Simulation summary

Task: estimate the DFT-HSE06 result for ReCoGe (P6_3/mmc, no. 194).
Answer: min. optical phonon freq. at Γ (imag. as negative) -29.63 cm⁻¹

Q: What does DFT-PBEsol give for LaAg4In (F-43m)?
A: The E_f is -0.29 eV per atom.

Task: estimate the DFT-PBEsol result for chalcopyrite MgSiN2 (I-42d).
Answer: volume per atom 10.6 Å³/atom

Task: estimate the PET-MAD-S 1.6 (machine-learned potential) result for Pb7Se5Te2 (R-3m, no. 166).
Answer: elastic constant C44 35.99 GPa, Poisson's ratio (Voigt–Reuss–Hill average) 0.291, isotropic aggregate V_P 3.024 km/s, speed of sound (shear waves, polycrystal) 1.642 km/s and elastic-constant Debye temperature T_D 173.4 K

Q: What does DFT-PBEsol give for ordered Cd0.5Zn0.5S (R3m, no. 160)?
A: The min. optical phonon freq. at Γ (imag. as negative) is 52.18 cm⁻¹.

Task: estimate the DFT-r2SCAN result for NiPtPd8Bi2 (C2/m, no. 12) (at 6 GPa).
Answer: density of states within about 0.4 eV of the Fermi energy 0.782 states/eV per atom

Task: estimate the PET-OMat-S (machine-learned potential) result for La3Y3InGa2Ge3 (C2, no. 5) (+3% biaxial strain parallel to (001)) (remark: without LO-TO splitting).
Answer: highest phonon wavenumber at q = 0 (without LO–TO splitting) 174 cm⁻¹

Task: estimate the DFT-PBEsol result for Ta2SiC (R-3m, no. 166) (remark: without LO-TO splitting).
Answer: highest phonon wavenumber at q = 0 (without LO–TO splitting) 706 cm⁻¹

Task: estimate the DFT-HSE06 result for Ca2SrBr6 (P-62m, no. 189).
Answer: calculated smallest valence-to-conduction band gap at the same k-point 5.029 eV

Task: estimate the PET-OMAD-S (machine-learned potential) result for BaMg2As2 (I4/mmm).
Answer: volume per atom 25.2 Å³/atom

Q: What does DFT (LDA) give for LiRh2Al (Fm-3m, no. 225) (remark: without LO-TO splitting)?
A: The highest phonon wavenumber at q = 0 (without LO–TO splitting) is 472 cm⁻¹.

Task: estimate the DFT-r2SCAN result for MgScIrPt (P4mm) (remark: doubtful).
Answer: average Fermi velocity 4.390 10⁵ m/s

Q: What does rVV10 give for W3MoS3Se5 (P3m1) (at 4.5 GPa)?
A: The calculated band gap is 0.33 eV.

Q: What does MACE-MPA-0 (machine-learned potential) give for VW2 (I4/mmm)?
A: The volume per atom is 15.3 Å³/atom.

Q: What does DFT-r2SCAN give for NdFeSi3 (Fmm2, no. 42)?
A: The density of states within about 0.4 eV of the Fermi energy is 0.553 states/eV per atom, the spin polarization near E_F is 14.80 % and the largest local magnetic moment (spin contribution) is 3.061 μ_B.

Q: What does DFT-PBEsol give for MoSiC2 (P63mc) (remark: without LO-TO splitting)?
A: The highest phonon wavenumber at q = 0 (without LO–TO splitting) is 778 cm⁻¹.

Task: estimate the DFT-r2SCAN result for LaNi3Cu2 (P6/mmm, no. 191) (-2.4% biaxial strain parallel to (0001)).
Answer: density of states within about 0.2 eV of the Fermi energy 0.553 states/eV per atom, strain energy 14.32 meV per atom and avg. in-plane stress (+ = tension) -6.817 GPa

Q: What does DFT (LDA) give for Mn3Ge (I4/mmm, no. 139) (+1% equibiaxial strain in (100), other strain components zero) (remark: not the ground state)?
A: The net magnetization is 1.08 μB per atom.
Experimentally, unstrained Mn3Ge (D0_22, I4/mmm) has a saturation moment per atom of 0.23 μB (298 K, composition Mn3.4Ge).

Task: estimate the DFT-r2SCAN result for TaIr5Al4 (P4/mmm).
Answer: volume per atom 13.9 Å³/atom

Task: estimate the r2SCAN+D3(BJ)-ATM result for GaAlNAs (P3m1, no. 156) (at 6 GPa).
Answer: volume per atom 15.5 Å³/atom

Task: estimate the DFT-PBEsol result for Zn2SSe (P-4m2) (+2.4% biaxial strain in the (001) plane).
Answer: static k value 10.0

Task: estimate the DFT-PBEsol result for ZnIn2SnN4 (Pmm2).
Answer: E_f 0.03 eV per atom

Task: estimate the DFT-r2SCAN result for SrCu2Te2 (P-3m1, no. 164).
Answer: directionally averaged hole effective mass (harmonic mean) 0.246 m_0

Task: estimate the DFT-HSE06 result for TiV2C2 (Immm, no. 71).
Answer: density of states within about 0.2 eV of the Fermi energy 0.272 states/eV per atom, isotropic shear modulus μ (Hill approximation) 157.3 GPa, VRH-averaged elastic modulus E 382.9 GPa, Poisson's ratio (Voigt–Reuss–Hill average) 0.217, isotropic aggregate V_P 9.029 km/s and speed of sound (shear waves, polycrystal) 5.428 km/s